First-principles data

We ran MACE-MPA-0 (machine-learned potential) on Cu₂Ge₂La (space group I4/mmm) and found that its softest optical mode frequency at q = 0 (negative if unstable) is 19.88 cm-1.